TiPt4Se10 in P-3m1, Al at the Pt position (site 1 of 2), 1 in 12 by r2SCAN+D3(BJ) → density of states within about 0.4 eV of the Fermi level 0.230 states/eV per atom
LaPtGe3 in P2/m by WC → density of states within about 0.4 eV of the Fermi level 0.347 states/eV per atom
YAu2GaAl in P4/nmm, neutral Au vacancy (4-fold site), 30-atom cell by r2SCAN+SOC → density of states within about 0.4 eV of the Fermi level 0.444 states/eV per atom
Zr6PtGe2 in P31m by optB88-vdW → density of states within about 0.4 eV of the Fermi level 1.001 states/eV per atom